alpha-quartz SiO2 [P3221], Ga_Si–S_O, charge +1, C1 symmetry, atom: the defect's S, with 1 O, 1 Si and 1 Ga as neighbours | PBEsol at r²SCAN's lattice | highest single-atom vibrational wavenumber with all other atoms frozen 476 1/cm
c-BN, C_B–S_N, charge +1, C3v symmetry, atom: the defect's C, with 3 N and 1 S as neighbours | RPBE at r²SCAN's lattice | highest single-atom vibrational wavenumber with all other atoms frozen 979 1/cm
MgO, N_O–H_i, charge +1, Cs but nearly C3v symmetry, atom: the defect's N, with 1 H and 6 Mg as neighbours | r²SCAN | highest single-atom vibrational wavenumber with all other atoms frozen 948 1/cm | ν̃_E (intermediate-stiffness axis, all other atoms fixed) 437 1/cm | Einstein wavenumber along the softest principal axis (all other atoms fixed) 397 1/cm
4H-SiC [P63mc], B on Si's site next to Cl on C's site, 4H polytype, charge -1, C1 symmetry, atom: the defect's B, with 3 C as neighbours | PBEsol at r²SCAN's lattice | highest single-atom vibrational wavenumber with all other atoms frozen 748 1/cm
α-Al2O3 [R-3c], Cl_O–Si_Al, charge 0, C1 symmetry, atom: the defect's Si, with 3 O as neighbours | HSE06 at r²SCAN's lattice | highest single-atom vibrational wavenumber with all other atoms frozen 559 1/cm
β-Ga2O3 [C2/m], N on O's site next to S on O's site, charge +3, at a 3-fold site of O, C1 symmetry, atom: the defect's N, with 1 S and 3 Ga as neighbours | r²SCAN | highest single-atom vibrational wavenumber with all other atoms frozen 774 1/cm | ν̃_E (intermediate-stiffness axis, all other atoms fixed) 604 1/cm | Einstein wavenumber along the softest principal axis (all other atoms fixed) 451 1/cm
GaAs, Ga_As–S_As, charge 0, Cs symmetry, atom: the defect's S, with 4 Ga as neighbours | HSE06 at r²SCAN's lattice | highest local vibrational mode (LVM) frequency with only this atom allowed to move (64-site supercell, single-k-point sampling) 256 1/cm
zircon-type HfSiO4, P_Si–Si_Hf, charge +1, Cs symmetry, atom: the defect's P, with 4 O as neighbours | r²SCAN (remark: the structure may be metastable in r2SCAN) | highest single-atom vibrational wavenumber with all other atoms frozen 805 1/cm | ν̃_E (intermediate-stiffness axis, all other atoms fixed) 776 1/cm | Einstein wavenumber along the softest principal axis (all other atoms fixed) 658 1/cm
HfO2 [Pca21], N on O's site next to Sr on Hf's site, charge -1, at a 3-fold site of O, C1 symmetry, atom: the defect's N, with 1 O, 3 Hf and 1 Sr as neighbours | PBEsol at r²SCAN's lattice | highest single-atom vibrational wavenumber with all other atoms frozen 694 1/cm
wurtzite AlN [P63mc], O on N's site next to Zr on Al's site, charge -2, C1 symmetry, atom: the defect's O, with 3 Al and 1 Zr as neighbours | RPBE at r²SCAN's lattice | highest single-atom vibrational wavenumber with all other atoms frozen 656 1/cm
Si, S_Si–Sb_Si, charge +1, C3v symmetry, atom: the defect's S, with 3 Si as neighbours | PBEsol at r²SCAN's lattice | highest local vibrational mode (LVM) frequency with only this atom allowed to move (64-site supercell, single-k-point sampling) 295 1/cm